First-principles data

crystal  symmetry  system  theory  remark  isotropic hyperfine coupling constant of ¹⁷⁷Hf [MHz]  b(¹⁷⁷Hf) in A∥ = a + 2b [MHz]
monoclinic HfO2  #14  (Ti_Hf + Va_O) complex, charge 0, spin 1, on the O site with 3 Hf at a mean 2.08 Å, about C1 symmetry, nucleus: Hf with 7 O at 2.06 to 2.26 Å, 3.33 Å from the atom with the most spin  DD-PBE0 on HSE06 geometries  hardly checked against measurements for such a metal; the isotropic part lacks core polarization  7.26  -0.20
zircon-type HfSiO4  -  H_i, charge 0, spin 1/2, about C2 symmetry, nucleus: Hf with 8 O at 2.11 to 2.26 Å, 4.14 Å from the atom with the most spin, mean of 2 alike  HSE06  this charge is never the stable one; the isotropic part lacks core polarization  12.6  1.03
ordered Hf0.5Zr0.5O2  #7  Al_Hf, polar orthorhombic phase, Hf and Zr in alternate (001) planes, charge +1, spin 1, about C1 symmetry, nucleus: Hf with 7 O at 2.02 to 2.23 Å, 3.73 Å from the atom with the most spin  r²SCAN on HSE06 geometries  a lower, rearranged state exists; the isotropic part lacks core polarization  -12.1  -0.28